Relaxed structures from a DFT study of Si on C's site at the Si core of the Frank partial of vacancy type in SiC (P63mc)

They can include metastable forms and reference structures, such as a clean host or a free molecule. Learned potentials proposed many of the starting structures, and made any amorphous part.

The defect in the dipole's cell (C359Si361), relaxed in r2SCAN:
720
Lattice="15.9459 -19.0004 0.0069 16.0182 19.0004 0.1043 0 0 12.3107" pbc="T T T"
Si 21.264 -10.885 0.047
Si 19.467 -8.439 0.049
C 14.188 -6.486 0.049
C 21.248 -8.997 0.054
Si 24.793 -8.039 0.069
C 19.468 -6.554 0.067
Si 15.973 -5.93 0.065
Si 21.22 -5.878 0.069
C 16.018 -4.06 0.097
C 21.222 -4.021 0.081
C 10.702 -3.706 0.067
Si 17.78 -3.441 0.1
Si 12.541 -3.335 0.1
C 17.854 -1.567 0.131
Si 16.117 -0.936 0.148
Si 21.281 -0.934 0.092
C 8.987 2.865 0.121
C 19.472 3.421 0.135
Si 21.23 3.989 0.122
Si 16.022 4.056 0.143
C 10.686 5.605 0.116
Si 7.118 5.747 0.069
C 21.265 5.849 0.101
C 16.003 5.929 0.118
Si 12.453 6.375 0.117
Si 17.763 6.569 0.109
C 7.126 7.654 0.067
C 12.463 8.253 0.098
C 17.763 8.461 0.09
Si 10.656 8.683 0.089
Si 15.986 9.076 0.092
C 10.658 10.565 0.072
C 12.683 -1.51 0.179
Si 10.973 -0.869 0.231
C 16.113 0.93 0.179
C 21.188 0.903 0.198
Si 19.484 1.549 0.171
Si 14.379 1.55 0.2
C 14.285 3.41 0.157
Si 10.729 3.746 0.153
C 11.037 0.919 0.29
Si 9.218 1.025 0.399
Si 6.355 0.23 1.229
C 7.993 -3.318 1.411
Si 4.455 -2.307 1.428
C 4.494 -0.358 1.356
Si 0.802 0.323 1.446
C 23.893 0.758 1.447
C 16.804 -16.752 1.485
Si 13.409 -15.898 1.495
C 18.626 -14.198 1.527
C 13.279 -13.975 1.517
Si 15.066 -13.45 1.525
C 15.059 -11.544 1.549
C 9.721 -11.092 1.525
Si 13.289 -10.814 1.542
C 7.939 -8.385 1.506
Si 11.509 -8.144 1.542
C 6.16 -5.675 1.483
Si 7.965 -5.223 1.467
C 2.627 -2.904 1.458
Si 23.921 -1.071 1.547
C 6.352 2.285 1.484
Si 2.68 2.879 1.48
Si 20.412 -13.517 1.553
C 20.402 -11.588 1.577
Si 18.609 -10.996 1.565
C 18.593 -9.098 1.582
C 13.263 -8.924 1.557
C 23.921 -8.747 1.604
Si 16.825 -8.455 1.578
Si 22.116 -8.303 1.597
C 16.834 -6.567 1.601
C 22.115 -6.431 1.607
C 11.513 -6.263 1.559
Si 18.599 -5.941 1.609
Si 13.332 -5.831 1.591
Si 23.866 -5.691 1.601
C 18.63 -4.068 1.633
C 13.388 -3.982 1.634
C 23.84 -3.857 1.596
Si 15.172 -3.419 1.642
Si 20.38 -3.415 1.632
Si 9.811 -3.01 1.61
Si 25.468 -2.858 1.594
C 29.111 -2.948 1.592
C 30.908 -0.311 1.573
Si 27.368 2.416 1.583
Si 8.037 3.308 1.634
C 22.097 3.315 1.65
Si 23.879 3.77 1.584
C 8.029 5.219 1.62
C 23.925 5.628 1.601
Si 25.738 6.013 1.611
Si 9.774 6.098 1.647
Si 20.409 6.504 1.638
C 9.794 7.982 1.63
Si 7.979 8.375 1.608
C 15.117 8.422 1.634
C 20.412 8.387 1.622
Si 23.986 8.726 1.614
Si 13.323 8.942 1.633
Si 18.65 9.074 1.625
C 13.313 10.841 1.614
C 18.638 10.973 1.611
Si 11.505 11.303 1.608
Si 22.197 11.415 1.606
Si 16.854 11.63 1.61
C 11.49 13.221 1.597
C 16.839 13.551 1.595
Si 13.218 14.081 1.596
Si 18.636 14.171 1.587
Si 14.974 16.745 1.578
C 15.265 -1.555 1.686
C 20.463 -1.551 1.662
Si 13.539 -0.915 1.716
Si 18.709 -0.942 1.676
Si 27.207 0.187 1.7
C 13.56 0.926 1.749
C 18.688 0.923 1.726
Si 22.136 1.454 1.697
Si 16.95 1.56 1.718
C 11.673 3.321 1.703
C 16.887 3.437 1.685
Si 13.403 3.99 1.691
Si 18.632 4.052 1.675
C 13.366 5.841 1.66
C 18.634 5.928 1.65
Si 15.119 6.536 1.653
C 9.943 -1.179 1.799
Si 11.821 1.507 1.804
C 8.759 -0.069 2.047
C 7.279 -0.561 2.616
Si 25.074 1.214 2.784
Si 7.176 -2.51 2.906
Si 3.572 0.305 2.93
Si 8.841 -7.847 3.044
C 8.827 -5.948 3.023
Si 5.308 -4.948 3.014
C 5.343 -3.004 2.977
C 1.728 -0.326 2.975
C 3.597 2.237 3.011
Si 5.41 2.908 3.033
C 14.124 -16.691 3.067
Si 15.926 -16.096 3.053
C 15.932 -14.164 3.061
Si 17.726 -13.551 3.073
Si 12.396 -13.278 3.062
C 17.722 -11.633 3.1
C 12.386 -11.369 3.078
Si 15.949 -10.958 3.096
Si 21.264 -10.884 3.124
Si 10.631 -10.564 3.069
C 15.934 -9.067 3.114
C 21.248 -8.996 3.13
C 10.595 -8.674 3.075
Si 14.174 -8.362 3.104
Si 19.468 -8.438 3.127
Si 24.794 -8.037 3.141
C 19.47 -6.552 3.146
C 14.188 -6.486 3.128
C 24.794 -6.164 3.138
Si 15.974 -5.93 3.144
Si 21.224 -5.875 3.15
Si 10.654 -5.57 3.097
Si 26.51 -5.246 3.133
C 10.701 -3.707 3.145
C 26.478 -3.297 3.125
Si 30.02 0.338 3.136
C 24.677 3.039 3.138
C 5.387 4.872 3.085
Si 7.118 5.747 3.147
Si 23.07 6.322 3.145
C 7.126 7.655 3.145
C 10.658 10.566 3.147
C 21.299 10.845 3.147
Si 19.534 11.584 3.146
C 14.147 13.486 3.138
C 19.525 13.504 3.129
Si 15.928 14.182 3.133
C 15.907 16.111 3.118
Si 17.73 16.748 3.101
C 16.019 -4.06 3.176
C 21.231 -4.016 3.167
Si 17.781 -3.441 3.179
Si 22.968 -3.35 3.155
Si 12.54 -3.336 3.177
Si 28.198 -2.368 3.164
C 17.857 -1.568 3.213
C 23.08 -1.493 3.164
Si 16.119 -0.938 3.226
Si 21.329 -0.936 3.219
C 28.205 -0.374 3.206
C 8.986 2.865 3.198
C 14.287 3.409 3.233
C 19.495 3.414 3.211
Si 10.729 3.746 3.23
Si 21.256 3.965 3.197
Si 16.024 4.055 3.219
C 26.595 5.323 3.183
C 10.685 5.605 3.193
C 21.275 5.833 3.171
C 16.004 5.929 3.194
Si 12.452 6.376 3.194
Si 17.764 6.568 3.185
C 23.072 8.2 3.151
C 12.463 8.254 3.175
C 17.762 8.46 3.166
Si 10.655 8.683 3.166
Si 21.316 8.954 3.156
Si 15.986 9.076 3.168
C 15.971 10.978 3.152
Si 14.172 11.549 3.15
C 12.681 -1.511 3.256
Si 10.972 -0.869 3.308
C 16.117 0.927 3.255
C 21.361 0.907 3.296
Si 14.382 1.55 3.276
Si 19.575 1.546 3.256
Si 26.48 3.454 3.323
C 11.036 0.918 3.367
Si 9.217 1.025 3.476
Si 6.355 0.23 4.307
C 4.495 -0.358 4.435
Si 7.964 -5.223 4.544
C 7.993 -3.317 4.489
C 2.628 -2.905 4.537
Si 4.456 -2.307 4.506
Si 0.816 0.32 4.537
C 25.354 0.403 4.476
C 16.82 -16.754 4.579
C 18.627 -14.199 4.608
C 13.24 -14.03 4.594
Si 15.041 -13.483 4.602
Si 20.412 -13.517 4.632
C 15.043 -11.565 4.626
C 9.718 -11.077 4.612
Si 18.609 -10.996 4.645
Si 13.286 -10.815 4.622
C 13.262 -8.925 4.637
C 7.938 -8.382 4.583
Si 11.509 -8.143 4.621
C 11.513 -6.262 4.636
C 6.16 -5.674 4.56
Si 24.219 -1.118 4.611
C 6.352 2.285 4.563
Si 2.686 2.878 4.566
C 20.403 -11.588 4.656
C 18.594 -9.097 4.661
C 23.922 -8.747 4.68
Si 16.826 -8.454 4.658
Si 22.114 -8.309 4.675
C 16.836 -6.567 4.681
C 22.111 -6.444 4.686
Si 18.601 -5.94 4.688
Si 13.332 -5.831 4.669
Si 23.861 -5.724 4.685
C 18.633 -4.067 4.712
C 13.388 -3.982 4.712
C 23.839 -3.912 4.685
Si 15.171 -3.419 4.72
Si 20.381 -3.41 4.712
Si 9.81 -3.01 4.687
Si 25.485 -2.982 4.678
C 29.132 -2.971 4.691
C 20.463 -1.547 4.75
C 30.94 -0.313 4.67
Si 27.267 0.481 4.659
C 27.389 2.525 4.739
Si 29.211 3.033 4.686
Si 8.037 3.308 4.712
Si 23.86 3.774 4.669
Si 18.637 4.05 4.747
C 8.029 5.219 4.698
C 23.927 5.633 4.672
C 13.365 5.841 4.736
C 18.635 5.926 4.723
Si 25.739 6.038 4.712
Si 9.775 6.098 4.724
Si 15.118 6.536 4.729
Si 20.41 6.499 4.708
C 9.795 7.982 4.708
Si 7.98 8.375 4.685
C 15.117 8.422 4.71
C 20.412 8.384 4.695
Si 23.984 8.73 4.692
Si 13.323 8.942 4.71
Si 18.65 9.073 4.7
C 13.313 10.842 4.692
C 18.638 10.972 4.688
Si 11.504 11.304 4.682
Si 22.196 11.417 4.683
Si 16.855 11.629 4.688
C 11.489 13.225 4.669
C 16.84 13.551 4.674
Si 13.224 14.072 4.682
Si 18.636 14.171 4.665
Si 14.989 16.744 4.665
C 15.264 -1.555 4.762
Si 13.539 -0.916 4.792
Si 18.714 -0.941 4.754
C 13.559 0.926 4.823
C 18.713 0.925 4.785
Si 16.964 1.56 4.782
C 11.673 3.321 4.779
C 22.077 3.348 4.758
C 16.891 3.436 4.757
Si 13.402 3.99 4.766
C 9.942 -1.178 4.877
Si 11.821 1.507 4.88
Si 22.201 1.502 4.918
C 8.758 -0.069 5.125
C 7.279 -0.561 5.694
Si 24.498 1.265 5.914
Si 7.177 -2.511 5.984
Si 3.575 0.303 6.013
C 14.058 -16.695 6.114
Si 15.889 -16.099 6.113
C 15.918 -14.172 6.138
Si 17.718 -13.556 6.149
Si 12.381 -13.293 6.136
Si 10.632 -10.558 6.149
Si 8.842 -7.845 6.122
C 8.827 -5.947 6.1
Si 5.309 -4.948 6.092
C 5.343 -3.005 6.055
C 1.735 -0.329 6.061
C 3.601 2.236 6.093
Si 5.412 2.907 6.113
C 17.717 -11.637 6.176
C 12.379 -11.379 6.155
Si 15.942 -10.968 6.171
Si 21.264 -10.887 6.203
C 15.931 -9.073 6.19
C 21.248 -8.999 6.209
C 10.597 -8.67 6.155
Si 14.174 -8.364 6.183
Si 19.469 -8.436 6.205
Si 24.796 -8.045 6.223
C 14.188 -6.487 6.206
C 19.474 -6.549 6.224
C 24.798 -6.177 6.222
Si 15.974 -5.93 6.222
Si 21.229 -5.87 6.226
Si 10.655 -5.569 6.175
Si 26.517 -5.267 6.22
C 21.243 -4.003 6.242
C 10.701 -3.706 6.222
Si 22.984 -3.323 6.214
C 26.489 -3.334 6.217
Si 28.17 -2.351 6.214
C 23.15 -1.422 6.189
C 28.103 -0.284 6.204
Si 29.991 0.35 6.2
C 24.704 3.085 6.184
Si 26.552 3.322 6.243
C 5.387 4.871 6.163
C 26.598 5.252 6.233
Si 7.119 5.747 6.225
Si 23.064 6.325 6.216
C 7.126 7.654 6.222
C 23.068 8.202 6.226
C 17.762 8.461 6.242
Si 10.658 8.681 6.244
Si 21.313 8.955 6.231
Si 15.986 9.075 6.245
C 10.661 10.563 6.225
C 21.299 10.846 6.223
C 15.971 10.976 6.23
Si 14.172 11.545 6.23
Si 19.533 11.584 6.223
C 14.149 13.48 6.221
C 19.525 13.504 6.206
Si 15.93 14.18 6.213
C 15.911 16.108 6.203
Si 17.734 16.746 6.183
C 16.019 -4.06 6.253
Si 17.781 -3.44 6.255
Si 12.539 -3.335 6.254
C 17.854 -1.567 6.286
C 12.68 -1.511 6.333
Si 16.117 -0.936 6.3
Si 21.348 -0.919 6.285
C 16.12 0.929 6.321
Si 14.382 1.55 6.347
Si 19.536 1.548 6.343
C 8.987 2.865 6.276
C 14.285 3.409 6.307
C 19.478 3.418 6.294
Si 10.729 3.746 6.307
Si 21.232 3.986 6.283
Si 16.022 4.055 6.292
C 10.686 5.605 6.271
C 21.265 5.848 6.252
C 16.002 5.928 6.269
Si 12.453 6.374 6.271
Si 17.762 6.569 6.259
C 12.465 8.252 6.253
Si 10.971 -0.869 6.385
C 11.036 0.919 6.444
C 21.275 0.912 6.408
Si 9.217 1.025 6.553
Si 6.357 0.229 7.386
C 4.498 -0.36 7.515
C 25.256 0.454 7.542
C 16.793 -16.756 7.644
C 6.16 -5.674 7.637
Si 7.965 -5.223 7.622
C 7.993 -3.317 7.567
C 2.631 -2.906 7.617
Si 4.458 -2.308 7.585
Si 0.798 0.319 7.608
C 6.356 2.284 7.641
Si 2.674 2.876 7.637
C 18.621 -14.202 7.684
C 13.231 -14.039 7.671
Si 15.031 -13.49 7.68
Si 20.409 -13.519 7.709
C 15.038 -11.57 7.704
C 20.4 -11.59 7.733
C 9.722 -11.093 7.68
Si 18.606 -10.998 7.721
Si 13.282 -10.821 7.699
C 18.594 -9.098 7.738
C 13.261 -8.929 7.714
Si 16.825 -8.458 7.734
C 7.939 -8.383 7.659
Si 11.51 -8.14 7.698
C 11.513 -6.26 7.714
Si 13.332 -5.83 7.746
Si 24.215 -1.108 7.704
C 30.903 -0.313 7.738
Si 27.188 0.525 7.694
C 27.367 2.515 7.748
Si 23.864 3.795 7.728
C 23.922 5.645 7.745
Si 18.637 14.17 7.743
Si 14.976 16.747 7.738
C 23.921 -8.752 7.759
Si 22.115 -8.309 7.752
C 16.836 -6.568 7.757
C 22.112 -6.442 7.762
Si 18.601 -5.939 7.765
Si 23.86 -5.717 7.757
C 18.633 -4.067 7.787
C 13.387 -3.981 7.789
C 23.835 -3.896 7.755
Si 15.17 -3.417 7.796
Si 20.383 -3.41 7.785
Si 9.811 -3.01 7.765
Si 25.487 -2.978 7.757
C 29.112 -2.944 7.754
C 15.26 -1.554 7.836
C 20.472 -1.55 7.812
Si 18.712 -0.941 7.825
Si 29.192 3.022 7.755
Si 8.039 3.308 7.79
C 16.876 3.437 7.834
C 22.075 3.359 7.824
Si 13.402 3.99 7.844
Si 18.618 4.056 7.822
C 8.03 5.218 7.776
C 13.366 5.84 7.814
C 18.627 5.932 7.8
Si 25.745 6.008 7.766
Si 9.776 6.097 7.802
Si 15.119 6.535 7.806
Si 20.399 6.514 7.783
C 9.796 7.981 7.786
Si 7.98 8.372 7.764
C 15.119 8.42 7.788
C 20.407 8.394 7.772
Si 23.985 8.728 7.765
Si 13.325 8.938 7.788
Si 18.647 9.077 7.778
C 13.315 10.836 7.77
C 18.636 10.974 7.765
Si 11.507 11.297 7.764
Si 22.196 11.416 7.76
Si 16.854 11.629 7.766
C 11.493 13.213 7.754
C 16.841 13.55 7.753
Si 13.218 14.079 7.754
Si 13.537 -0.914 7.868
C 13.559 0.927 7.897
C 18.674 0.924 7.864
Si 16.94 1.561 7.86
C 11.673 3.322 7.857
C 9.944 -1.178 7.954
Si 11.82 1.507 7.955
Si 22.145 1.513 7.995
C 8.76 -0.069 8.203
C 7.281 -0.561 8.772
Si 24.45 1.269 9.021
C 5.344 -3.005 9.133
Si 7.177 -2.511 9.062
C 1.724 -0.33 9.132
Si 3.571 0.303 9.086
C 14.045 -16.696 9.184
Si 15.881 -16.102 9.185
C 15.914 -14.175 9.215
Si 17.715 -13.558 9.226
Si 12.374 -13.298 9.211
C 12.377 -11.382 9.233
Si 15.94 -10.97 9.248
Si 10.631 -10.559 9.219
C 10.596 -8.67 9.229
Si 8.841 -7.846 9.199
C 8.827 -5.948 9.178
Si 5.309 -4.948 9.17
C 3.599 2.235 9.162
Si 5.412 2.906 9.187
C 5.387 4.87 9.239
C 17.715 -11.639 9.253
Si 21.263 -10.887 9.279
C 15.93 -9.075 9.266
C 21.248 -9 9.285
Si 14.173 -8.365 9.259
Si 19.469 -8.437 9.281
Si 24.796 -8.046 9.298
C 14.187 -6.488 9.282
C 19.472 -6.55 9.3
C 24.796 -6.178 9.293
Si 15.972 -5.93 9.298
Si 21.227 -5.872 9.303
Si 10.655 -5.569 9.253
Si 26.514 -5.269 9.3
C 16.016 -4.06 9.329
C 21.238 -4.007 9.317
C 10.702 -3.706 9.3
Si 17.777 -3.441 9.33
Si 12.54 -3.335 9.332
Si 22.976 -3.326 9.289
C 26.481 -3.339 9.297
Si 28.152 -2.344 9.286
C 23.129 -1.424 9.263
C 28.039 -0.278 9.262
Si 29.955 0.351 9.272
C 24.679 3.092 9.25
Si 26.533 3.319 9.257
Si 21.206 4.007 9.34
C 26.59 5.249 9.3
C 10.686 5.605 9.349
Si 7.119 5.746 9.302
C 16.002 5.93 9.349
C 21.256 5.863 9.32
Si 23.054 6.343 9.285
Si 12.454 6.374 9.35
Si 17.761 6.571 9.339
C 7.126 7.653 9.3
C 23.064 8.214 9.299
C 12.465 8.251 9.331
C 17.763 8.462 9.322
Si 10.658 8.681 9.323
Si 21.31 8.959 9.309
Si 15.986 9.075 9.324
C 10.661 10.562 9.305
C 21.297 10.848 9.301
C 15.971 10.977 9.308
Si 14.171 11.546 9.306
Si 19.533 11.585 9.301
C 14.147 13.483 9.292
C 19.525 13.504 9.285
Si 15.927 14.181 9.288
C 15.905 16.11 9.275
Si 17.729 16.745 9.258
C 17.845 -1.568 9.355
C 12.682 -1.51 9.411
Si 16.111 -0.935 9.374
Si 21.328 -0.923 9.356
C 16.104 0.93 9.401
Si 14.374 1.551 9.426
Si 19.495 1.551 9.411
C 8.988 2.865 9.354
C 14.282 3.41 9.387
C 19.459 3.423 9.36
Si 10.73 3.746 9.385
Si 16.018 4.057 9.373
Si 10.973 -0.869 9.464
C 11.038 0.919 9.522
C 21.221 0.909 9.467
Si 9.219 1.025 9.631
Si 6.356 0.229 10.462
C 7.994 -3.318 10.645
C 4.495 -0.359 10.59
C 16.812 -16.756 10.705
C 13.229 -14.039 10.748
C 9.718 -11.078 10.75
C 7.937 -8.383 10.738
C 6.16 -5.674 10.716
Si 7.965 -5.223 10.7
C 2.628 -2.905 10.692
Si 4.456 -2.308 10.662
Si 0.794 0.319 10.679
C 25.205 0.449 10.678
C 6.353 2.284 10.717
Si 2.682 2.876 10.706
C 18.625 -14.201 10.758
Si 15.032 -13.489 10.758
Si 20.411 -13.518 10.785
C 15.039 -11.569 10.783
C 20.402 -11.589 10.81
Si 18.608 -10.997 10.797
Si 13.282 -10.82 10.776
C 18.594 -9.098 10.813
C 13.261 -8.928 10.791
C 23.921 -8.748 10.837
Si 16.825 -8.456 10.809
Si 22.113 -8.31 10.829
Si 11.509 -8.144 10.775
C 16.834 -6.568 10.833
C 22.109 -6.444 10.839
C 11.512 -6.263 10.792
Si 18.598 -5.942 10.841
Si 13.332 -5.83 10.824
Si 23.859 -5.724 10.83
C 23.831 -3.912 10.823
Si 9.811 -3.01 10.843
Si 25.474 -2.978 10.833
C 29.112 -2.959 10.817
Si 24.175 -1.125 10.792
C 30.887 -0.316 10.807
Si 27.145 0.513 10.79
C 27.354 2.517 10.759
Si 29.186 3.025 10.826
Si 23.809 3.834 10.768
C 23.909 5.671 10.809
Si 25.732 6.036 10.825
Si 7.98 8.373 10.841
Si 23.982 8.73 10.843
C 13.313 10.841 10.848
C 18.637 10.974 10.844
Si 11.504 11.302 10.844
Si 22.195 11.417 10.839
Si 16.854 11.629 10.844
C 11.487 13.221 10.838
C 16.839 13.551 10.829
Si 13.217 14.077 10.826
Si 18.636 14.17 10.82
Si 14.969 16.743 10.811
C 18.625 -4.071 10.863
C 13.388 -3.982 10.867
Si 15.171 -3.418 10.874
Si 20.371 -3.417 10.857
C 15.265 -1.553 10.917
C 20.434 -1.559 10.87
Si 13.539 -0.914 10.948
Si 18.691 -0.94 10.895
C 18.651 0.926 10.939
Si 16.927 1.563 10.939
Si 8.038 3.308 10.867
C 11.673 3.321 10.936
C 16.878 3.439 10.915
C 22.027 3.389 10.87
Si 13.402 3.99 10.924
Si 18.622 4.057 10.904
C 8.029 5.218 10.853
C 13.366 5.841 10.893
C 18.631 5.932 10.881
Si 9.775 6.097 10.88
Si 15.119 6.536 10.886
Si 20.404 6.509 10.868
C 9.795 7.981 10.863
C 15.118 8.421 10.867
C 20.411 8.391 10.854
Si 13.324 8.941 10.866
Si 18.649 9.076 10.858
C 9.944 -1.178 11.032
C 13.56 0.927 10.98
Si 11.821 1.507 11.036
Si 22.064 1.541 11.01
C 8.76 -0.069 11.281
C 7.28 -0.561 11.849
Si 24.233 1.352 11.997
Si 7.177 -2.511 12.139
C 14.11 -16.694 12.226
Si 15.919 -16.101 12.243
Si 5.309 -4.948 12.248
C 5.343 -3.004 12.21
C 1.723 -0.328 12.206
Si 3.57 0.304 12.162
C 3.596 2.236 12.241
Si 26.423 3.41 12.174
C 15.926 -14.168 12.289
Si 17.723 -13.553 12.3
Si 12.379 -13.292 12.287
C 17.72 -11.635 12.329
C 12.38 -11.378 12.312
Si 15.948 -10.96 12.322
Si 10.63 -10.564 12.298
C 15.933 -9.068 12.341
C 10.595 -8.674 12.308
Si 14.174 -8.363 12.335
Si 8.841 -7.847 12.277
C 8.827 -5.949 12.256
Si 10.654 -5.57 12.33
Si 22.953 -3.353 12.349
Si 28.156 -2.365 12.345
C 23.037 -1.499 12.288
C 28.032 -0.369 12.32
Si 5.41 2.907 12.265
C 24.609 3.134 12.263
C 5.386 4.871 12.317
C 15.904 16.111 12.35
Si 17.728 16.747 12.334
C 24.792 -6.168 12.375
Si 26.505 -5.254 12.384
C 26.465 -3.315 12.38
Si 29.961 0.346 12.354
C 26.578 5.297 12.352
Si 23.065 6.326 12.377
C 23.07 8.203 12.384
Si 21.315 8.955 12.391
C 21.299 10.845 12.38
C 15.97 10.978 12.386
Si 14.171 11.549 12.383
Si 19.534 11.584 12.379
C 14.146 13.487 12.369
C 19.525 13.504 12.362
Si 15.927 14.182 12.365
